Simulation summary

r2SCAN+rVV10 gives an O atom (bonded to C and Al; accepting an H bond from O) of intact adsorbed AlMe2(OiPr) on Si(100)-(2×1), with one OH and one H on each dimer, and every OH on the same side of the row (coverage 0.85 per nm²) an oxygen–carbon bond length of 1.42 Å, an oxygen–aluminum bond length of 1.76 Å, a hydrogen-bond distance to the H of the donor O–H group of 1.63 Å and a vertical position with respect to the top non-H surface atom prior to adsorption of 1.4 Å.
B3LYP-D4/C-PCM with no outer waters gives aqueous [Al(C4H5O6)(H2O)4]²⁺ (octahedral, singlet, ligand bound by 1 alcohol OH and 1 carboxyl O, protonated at alcohol O, carboxyl O and coordinated alcohol O; ligand, in any protonation state: L-tartrate) an O–H distance for the bond involving the most positive hydrogen atom of 0.973 Å, a zero-point energy of 547.0 kJ/mol and a number of atoms coordinated to Al of 6.
ωB97M-V//ωB97X-D3(BJ) predicts that the electron-attachment-induced fragmentation of vapor-phase WOF2 into WF2⁻ and neutral O (remark: not checked against measurements; a ground state's spin is unsure) has a thermodynamic energy threshold E_thr at 0 K of 6.27 eV.
scalar-relativistic PBE0 gives an isolated Os⁰–Os⁰ atom pair (pair energy minus the sum of the isolated-atom energies, lowest state found) (remark: not checked against measurements) an interaction energy ΔE_int at 1 Å of 290.8 eV.